Computed values

Compound; Symmetry; System; Method; Remark; ⁹¹Zr anisotropic hyperfine coupling constant b (A∥ = a + 2b) [MHz]
monoclinic zirconia; P21/c, no. 14; Sr_Zr–C_O complex, charge -1, spin 1/2, on the O site with 3 Zr at a mean 2.09 Å, about C1 symmetry, nucleus: Zr with 7 O at 2.05 to 2.27 Å, 3.13 Å from the atom with the most spin; PBEsol on HSE06 geometries; the isotropic part lacks core polarization; -2.38
HfZrO4; Pc; Al on Hf's site next to F on O's site, polar orthorhombic phase, Hf and Zr in alternate (001) planes, charge -1, spin 1/2, on the O site with 2 Hf and 1 Zr at a mean 2.11 Å, about C1 symmetry, nucleus: Zr with 7 O at 2.04 to 2.30 Å, 3.55 Å from the atom with the most spin; DD-PBE0 on HSE06 geometries; "hardly checked against measurements for such a metal; the orbital term is left out, and may be large; the isotropic part lacks core polarization"; 0.58